Computed values

Mn-Fe-Ni compound MnFe₃Ni₈ in F222, No. 22, substitutional platinum on the iron site (next to 12 Ni), 1 in every 9 substituted by r2SCAN+rVV10 => density of states within about 0.4 eV of the Fermi energy 0.727 states/eV per atom, spin polarisation of the electronic states near the Fermi level -59.09 %, cell spin magnetic moment 51.91 Bohr magnetons, maximum spin magnetic moment on a single atom 3.591 Bohr magnetons
Ni-Au compound Ni₁₃Au₃ in Amm2, No. 38, substitutional lithium on the gold site (next to 2 Au and 10 Ni), 1 in every 6 substituted by DFT-LDA => density of states within about 0.4 eV of the Fermi energy 1.503 states/eV per atom, cell spin magnetic moment 14.49 Bohr magnetons, maximum spin magnetic moment on a single atom 0.634 Bohr magnetons